Computed values

Formula; Space group; Case; Method; Remark; Result
AgCu4Bi; F-43m; -; DFT-PBEsol; doubtful; density of states N(E) averaged over approximately EF ± 0.4 eV 0.241 states/eV per atom
CrWB2; I41md; (110) face, thickness t = 6.4 Å; DFT-PBEsol; -; surface energy 3.04 J m⁻²
Bi2O2BrI; P4mm; -; HSEsol; -; electron effective mass m* 0.34 m_0
Al2SSe2; I41md; -; DFT-r2SCAN; -; "calculated largest energy gap near the Fermi level 3.145 eV; calculated occupied-unoccupied gap 3.145 eV"